Simulation summary

Task: estimate the PET-MAD-S 1.6+D3(BJ) (machine-learned potential) result for Al2 As1 Ga4 P5 (#1).
Answer: VRH shear modulus G 47.68 GPa, E_VRH 119.4 GPa, highest Γ-point phonon frequency of the simulation cell 437.7 1/cm, Ga6AsP5–Al6AsP5 mixing energy (R3 endmembers as reference) 1.535 meV per atom, Poisson's ratio from the Hill-averaged bulk and shear moduli 0.252 and Vickers hardness HV from an empirical formula 7.199 GPa

Q: What does LDA give for a Cd1 Hg3 S2 Te2(11-20) slab (#160) (6.6 Å thick layer)?
A: The conduction band minimum below the vacuum level is 4.54 eV.

Task: estimate the SevenNet-l3i5 (machine-learned potential) result for Ta2RuCo2Ni3 (Amm2).
Answer: enthalpy of formation -0.29 eV/atom

Task: estimate the HISS result for the (11-20) surface of Cd3ZnS3Te (P3m1) (4.1 Å film).
Answer: calculated band gap 3.79 eV